- gaseous SiCl3(NHtBu), name: (tert-butylamino)trichlorosilane: G0W0@ωB97X-D3(BJ)//ωB97X-D3(BJ) (remark: not checked against measurements) ionization energy of occupied level 17, counted from the highest, degenerate levels grouped 22.7 eV, ionization energy of occupied level 18, counted from the highest, degenerate levels grouped 24.8 eV, ionization energy of occupied level 19, counted from the highest, degenerate levels grouped 25.2 eV, ionization energy of occupied level 20, counted from the highest, degenerate levels grouped 26.2 eV, ionization energy of occupied level 21, counted from the highest, degenerate levels grouped 28.3 eV
- gaseous SiF4(thf), name: tetrafluoro(tetrahydrofuran)silicon: G0W0@ωB97X-D3(BJ)//ωB97X-D3(BJ) (remark: not checked against measurements) ionization energy of occupied level 17, counted from the highest, degenerate levels grouped 20.1 eV, ionization energy of occupied level 18, counted from the highest, degenerate levels grouped 20.4 eV, ionization energy of occupied level 19, counted from the highest, degenerate levels grouped 20.9 eV, ionization energy of occupied level 20, counted from the highest, degenerate levels grouped 24.6 eV, ionization energy of occupied level 21, counted from the highest, degenerate levels grouped 25.6 eV, ionization energy of occupied level 22, counted from the highest, degenerate levels grouped 32.9 eV